DFT results

| Compound | Symmetry | System | Functional | Oxygen-17 quadrupole coupling constant (QCC) [MHz] | net spin within the atom's Voronoi cell [electrons] |
|---|---|---|---|---|---|
| α-Al2O3 | R-3c | Os on Al's site, charge 0, spin 1/2, about C3 symmetry, nucleus: O with 3 Al at 1.84 to 2.03 Å and 1 Os at 2.04 Å, 2.04 Å from the atom with the most spin, mean of 3 alike | r2SCAN on HSE06 geometries | 2.94 | 0.030 |
| monoclinic HfO2 | P21/c | Si on Hf's site next to Zr on Hf's site, charge -1, spin 1/2, about C1 symmetry, nucleus: O with 3 Hf at 2.07 to 2.13 Å, 2.75 Å from the atom with the most spin | r2SCAN on HSE06 geometries | 0.88 | 0.051 |
| beta-gallium sesquioxide | C2/m, No. 12 | (Fe(Ga)–N(O)) defect complex, charge +1, spin 5/2, on the Ga site with 6 O at a mean 2.00 Å and the O site with 3 Ga at a mean 1.87 Å, about Cs symmetry, nucleus: O with 3 Ga at 1.87 to 2.09 Å and 1 Fe at 2.01 Å, 2.01 Å from the atom with the most spin | r2SCAN on HSE06 geometries | -2.51 | 0.116 |
| alpha-quartz SiO2 | P3221 | Hf on Si's site next to S on O's site, charge +1, spin 1/2, about C1 symmetry, nucleus: O with 2 Si at 1.62 Å, 3.25 Å from the atom with the most spin | r2SCAN on HSE06 geometries | -5.12 | 0.019 |
| HfZrO4 | Pc | Au on Hf's site, polar orthorhombic phase, Hf and Zr in alternate (001) planes, charge -2, spin 1/2, about C1 symmetry, nucleus: O with 2 Zr at 2.10 to 2.30 Å and 2 Hf at 2.15 to 2.23 Å, 4.46 Å from the atom with the most spin | r2SCAN on HSE06 geometries | -1.46 | 0.010 |